DFT results

cubic cobalt disilicide (Fm-3m, No. 225), random substitution of silicon by indium, 2.9 per 100 lattice sites, or 4% of the Si sites / DFT (PBEsol) / typical distance from In to the nearest In: 4.15 Å / typical distance from In to the nearest Co: 2.46 Å / typical distance from In to the nearest Si: 2.72 Å / typical distance from Co to the nearest Co: 3.67 Å / typical distance from Co to the nearest Si: 2.28 Å / typical distance from Si to the nearest Si: 2.62 Å
CuAl2 (I4/mcm), randomly placed In atoms on Al sites, 24.8 per 100 lattice sites, or 37% of the Al sites / DFT (PBEsol) / typical distance from In to the nearest In: 3.05 Å / typical distance from In to the nearest Cu: 2.67 Å / typical distance from In to the nearest Al: 2.93 Å / typical distance from Cu to the nearest Cu: 2.48 Å / typical distance from Cu to the nearest Al: 2.55 Å / typical distance from Al to the nearest Al: 2.79 Å